DFT results

compound	space group	system	theory	computed band gap [eV]
SnGa2Mn2	-	film with its surfaces parallel to the (0001) planes, thickness ≈ 15 Å, indices referred to the ordered cell, Pb substituted for the outermost Ga	PBEsol+DMFT	0.00
Al2GaIn3Mn6	Cm, #8	-	DFT (r2SCAN)	0.00